Task: estimate the vdW-DF-C09 result for a two-dimensional (2D) nanosheet of WVSe4.
Answer: density of states N(E) averaged over approximately EF ± 0.2 eV 0.491 states/eV per atom, spin polarisation in the vicinity of the Fermi level -14.98 % and maximum local spin moment 0.672 Bohr magnetons

Task: estimate the DFT-PBEsol result for orthorhombic SrCuPt in Imma.
Answer: density of states N(E) averaged over approximately EF ± 0.2 eV 0.262 states/eV per atom

Q: What does optB86b-vdW give for rhombohedral LaCo2Si in R-3m?
A: The density of states N(E) averaged over approximately EF ± 0.2 eV is 0.841 states/eV per atom and the mean Fermi velocity ⟨vF⟩ is 2.418 10⁵ m/s.

Task: estimate the DFT-PBE result for trigonal CuGaS2 in P3m1 (-1% biaxial strain in the (0001) plane) (remark: doubtful).
Answer: density of states N(E) averaged over approximately EF ± 0.2 eV 0.099 states/eV per atom

Task: estimate the DFT-PBEsol result for tetragonal TiRuNiAl in P4mm.
Answer: density of states N(E) averaged over approximately EF ± 0.2 eV 0.380 states/eV per atom

Q: What does DFT (LDA) give for orthorhombic Ni2InSb in Pmn21 (-4.5% uniaxial strain along [001], other dimensions held)?
A: The density of states N(E) averaged over approximately EF ± 0.2 eV is 0.408 states/eV per atom, the E(ε) − E(0) is 14.44 meV atom⁻¹ and the uniaxial stress (tension positive) is -6.656 GPa.

Task: estimate the rev-vdW-DF2 result for hexagonal PbZnSSe in P-6m2 (remark: doubtful).
Answer: density of states N(E) averaged over approximately EF ± 0.2 eV 0.295 states/eV per atom

Q: What does DFT-PBEsol give for hcp Zn in P63/mmc (at 8 GPa)?
A: The density of states N(E) averaged over approximately EF ± 0.2 eV is 0.170 states/eV per atom and the mean Fermi velocity ⟨vF⟩ is 14.83 10⁵ m/s.

Task: estimate the DFT-PBE result for Heusler LuAu2In (-3% biaxial strain in the (001) plane).
Answer: density of states N(E) averaged over approximately EF ± 0.2 eV 0.387 states/eV per atom, mean Fermi velocity ⟨vF⟩ 8.579 10⁵ m/s, E(ε) − E(0) 6.312 meV atom⁻¹ and average in-plane normal stress (+ tensile, − compressive) -1.695 GPa

Q: What does DFT-PBEsol give for rhombohedral NiFe in R-3m (+1% uniaxial strain along [0001])?
A: The density of states N(E) averaged over approximately EF ± 0.2 eV is 0.889 states/eV per atom, the mean Fermi velocity ⟨vF⟩ is 3.572 10⁵ m/s, the spin polarisation in the vicinity of the Fermi level is -47.30 %, the maximum local spin moment is 2.439 Bohr magnetons, the E(ε) − E(0) is 1.090 meV atom⁻¹ and the uniaxial stress (tension positive) is 3.672 GPa.
In the lab, unstrained Fe0.5Ni0.5 (alloy, Fm-3m) shows an ordered moment of 2.6 μB (for Fe, neutron diffraction and magnetometry).

Task: estimate the DFT (r2SCAN) result for monoclinic ZrMoS4 in P2/m (at 8 GPa).
Answer: density of states N(E) averaged over approximately EF ± 0.2 eV 0.503 states/eV per atom

Q: What does optB86b-vdW give for orthorhombic In3Pb in Cmmm (on the lattice of In3Ga)?
A: The density of states N(E) averaged over approximately EF ± 0.2 eV is 0.438 states/eV per atom and the mean Fermi velocity ⟨vF⟩ is 10.95 10⁵ m/s.

Q: What does PBE+D3 give for monoclinic BaN2 in C2/c (-3.6% uniaxial strain along [100])?
A: The density of states N(E) averaged over approximately EF ± 0.2 eV is 0.486 states/eV per atom.

Task: estimate the rVV10 result for orthorhombic Sn4SiC3 in Pmm2 (at 0.5 GPa).
Answer: density of states N(E) averaged over approximately EF ± 0.2 eV 0.368 states/eV per atom

Q: What does DFT-PBE give for cubic ordered Ta0.75Nb0.25C in Pm-3m (remark: doubtful)?
A: The density of states N(E) averaged over approximately EF ± 0.2 eV is 0.332 states/eV per atom.

Q: What does PW91 give for orthorhombic ordered Zr0.5Ti0.5Si0.5Ge0.5 in Pmmm?
A: The density of states N(E) averaged over approximately EF ± 0.2 eV is 0.521 states/eV per atom and the mean Fermi velocity ⟨vF⟩ is 4.034 10⁵ m/s.

Task: estimate the DFT (r2SCAN) result for orthorhombic La2PdSi6 in Amm2.
Answer: density of states N(E) averaged over approximately EF ± 0.2 eV 0.328 states/eV per atom

Task: estimate the WC result for tetragonal Sr2NiCoO6 in P4/mmm.
Answer: density of states N(E) averaged over approximately EF ± 0.2 eV 0.793 states/eV per atom, spin polarisation in the vicinity of the Fermi level -77.14 % and maximum local spin moment 1.860 Bohr magnetons

Q: What does DFT (r2SCAN) give for Rh?
A: The density of states N(E) averaged over approximately EF ± 0.2 eV is 1.282 states/eV per atom and the mean Fermi velocity ⟨vF⟩ is 6.242 10⁵ m/s.

Task: estimate the DFT-PBE result for hexagonal TaN in P63/mmc (on the lattice of MoN).
Answer: density of states N(E) averaged over approximately EF ± 0.2 eV 0.267 states/eV per atom

Q: What does DFT-PBE give for tetragonal Ni5Zn4Si in P4/mmm?
A: The density of states N(E) averaged over approximately EF ± 0.2 eV is 0.384 states/eV per atom.

Q: What does DFT-PBEsol give for tetragonal CoAl3 in P4/mmm (+0.8% biaxial strain in the (001) plane)?
A: The density of states N(E) averaged over approximately EF ± 0.2 eV is 0.479 states/eV per atom, the mean Fermi velocity ⟨vF⟩ is 5.484 10⁵ m/s, the E(ε) − E(0) is 1.267 meV atom⁻¹ and the average in-plane normal stress (+ tensile, − compressive) is 1.701 GPa.

Task: estimate the DFT (LDA) result for SnSb2P2I2 in R3m.
Answer: density of states N(E) averaged over approximately EF ± 0.2 eV 0.539 states/eV per atom

Q: What does DFT-PBE give for high-temperature hexagonal CsCuCl3 (at 2 GPa)?
A: The density of states N(E) averaged over approximately EF ± 0.2 eV is 0.725 states/eV per atom, the spin polarisation in the vicinity of the Fermi level is -94.79 % and the maximum local spin moment is 0.526 Bohr magnetons.
In the lab, CsCuCl3 (hexagonal, P6122) at ambient pressure shows an ordered moment of 0.58 μB (for Cu, 4.2 K).

Q: What does DFT-PBE give for fcc Fe in Fm-3m (remark: not the ground state)?
A: The density of states N(E) averaged over approximately EF ± 0.2 eV is 1.474 states/eV per atom, the mean Fermi velocity ⟨vF⟩ is 3.735 10⁵ m/s, the spin polarisation in the vicinity of the Fermi level is 15.21 % and the maximum local spin moment is 1.057 Bohr magnetons.
As measured, it has an ordered moment of 0.7 μB (fcc, for Fe, metastable fcc phase).

Q: What does DFT-PBE give for monoclinic ordered PdNiGe0.5Si1.5 in Pm (-1.5% biaxial strain in the (001) plane, other dimensions held)?
A: The density of states N(E) averaged over approximately EF ± 0.2 eV is 0.338 states/eV per atom, the E(ε) − E(0) is 7.226 meV atom⁻¹ and the average in-plane normal stress (+ tensile, − compressive) is -5.516 GPa.

Q: What does LAK give for monoclinic Si5C3 in Pm (at 12 GPa)?
A: The density of states N(E) averaged over approximately EF ± 0.2 eV is 0.206 states/eV per atom.

Task: estimate the DFT-PBE result for rhombohedral PtNi3Si4 in R3.
Answer: density of states N(E) averaged over approximately EF ± 0.2 eV 0.385 states/eV per atom

Task: estimate the rev-vdW-DF2 result for orthorhombic CoNiSi2 in Pmn21 (+3% biaxial strain in the (100) plane).
Answer: density of states N(E) averaged over approximately EF ± 0.2 eV 0.382 states/eV per atom

Task: estimate the DFT (r2SCAN) result for FeCoPdNi in Pmmm (-1.5% biaxial strain in the (100) plane).
Answer: density of states N(E) averaged over approximately EF ± 0.2 eV 0.452 states/eV per atom, spin polarisation in the vicinity of the Fermi level -41.00 % and maximum local spin moment 3.120 Bohr magnetons

Task: estimate the SCAN result for orthorhombic Ir4Ni2Ge3 in Amm2.
Answer: density of states N(E) averaged over approximately EF ± 0.2 eV 0.632 states/eV per atom

Q: What does DFT-PBE give for rhombohedral TaZrC2 in R-3m (on the lattice of TaNbC2)?
A: The density of states N(E) averaged over approximately EF ± 0.2 eV is 0.269 states/eV per atom and the mean Fermi velocity ⟨vF⟩ is 7.504 10⁵ m/s.